Calculated properties

Within HSE06 + one-dimensional multiphonon theory, Pb on Mg's site in MgO (Fm-3m) (net spin 1 μB at charge +1 and 0 μB at charge 0) (remark: other routes probably dominate; such values missed their lab check badly, and real capture can be far faster) is found to have a hole capture cross section by direct multiphonon emission at 150 K for the defect in charge state 0 of 2.1e-24 cm², a hole capture cross section by direct multiphonon emission at 450 K for the defect in charge state 0 of 7e-24 cm², a hole capture coefficient C_p at 300 K by direct multiphonon capture, initial charge state 0 of 2.1e-17 cm³/s and a local Arrhenius activation energy of the cross-section for capturing a hole at charge 0, near 300 K of 0.04 eV.